Calculated properties

At the DFT (r2SCAN) level, the (110) facet of cubic Ta<sub>3</sub>V (Fm-3m) (film thickness 9.1 Å) shows a density of electronic states g(E) within roughly 0.2 eV on either side of the Fermi level of 1.347 states/eV per atom.

According to SCAN+rVV10, a film, in (110) orientation, of CrIr<sub>4</sub> (~8 Å thick ({210} of the parent cubic lattice), outermost Ir replaced by Ni) has a density of electronic states g(E) within roughly 0.2 eV on either side of the Fermi level of 1.216 states/eV per atom, a spin polarization near the Fermi level of 6.81 % and a maximum site-projected spin moment of 2.439 μB.